{"compound": "MgAgInSe3", "space_group": "Cm", "system": "(010) surface, 6.4 Å film", "method": "HSE06", "ionization potential [eV]": 6.15}
{"compound": "monoclinic I6Mg2V", "space_group": "#12", "system": "two-dimensional structure, 2 layers", "method": "LDA", "ionization potential [eV]": 4.55}
{"compound": "HfTeH2", "space_group": "R3m", "system": "(11-20) surface, 5.3 Å film", "method": "LDA", "ionization potential [eV]": 5.09}
{"compound": "Cs5CuAs2", "space_group": "R-3m", "system": "(10-10) surface, 5.3 Å film", "method": "PBEsol", "ionization potential [eV]": 0.40}
{"compound": "hexagonal FrLuS2(11-20)", "space_group": "#194", "system": "6.0 Å film", "method": "HSE12", "ionization potential [eV]": 4.42}
{"compound": "tetragonal I5K2Mn(100)", "space_group": "#107", "system": "8.3 Å film", "method": "r²SCAN", "ionization potential [eV]": 6.12}
{"compound": "Pb2GeBr6", "space_group": "P-31m", "system": "sheet, 2 layers", "method": "HSE03", "ionization potential [eV]": 6.99}
{"compound": "In2Ga3P4As", "space_group": "Imm2", "system": "(100) surface, 4.0 Å film", "method": "r²SCAN", "ionization potential [eV]": 5.44}